| compound | symmetry | theory | result |
|---|---|---|---|
| Sr4CdF10 | I4/m | r²SCAN | hole effective mass m_h* in the (001) plane 17 m_e; effective hole mass along the crystallographic c axis 3.9 m_e |
| Ca2Sc2Bi2S | I4/mmm | r2SCAN+rVV10 | absorption cross section per unit volume of a small sphere in water from 400 to 700 nm 12 μm²/μm³; absorption cross section per unit volume of a small sphere in water from 700 to 1350 nm 8.0 μm²/μm³ |
| EuFe2Si2 | I4/mmm | r²SCAN | interband contribution to ε_2 at 0.5 eV 61; interband contribution to ε_2 at 0.75 eV 42; interband contribution to ε_2 at 1 eV 30; interband contribution to ε_2 at 1.25 eV 24; interband contribution to ε_2 at 1.5 eV 21; interband contribution to ε_2 at 2 eV 18 |
| Rb4RhGeCl12 | P4/mmm | r2SCAN+rVV10 | m_e* (DOS) 6.3 m_e; effective density of states in the conduction band at 300 K 4e+20 cm^-3; splitting between the lowest CB and the next like-spin CB 1.60 eV; density-of-states mass m_d* for holes 23 m_e; effective density of states in the valence band at 300 K 2.8e+21 cm^-3; energy separation to the next valence band of the same spin 0.00 eV |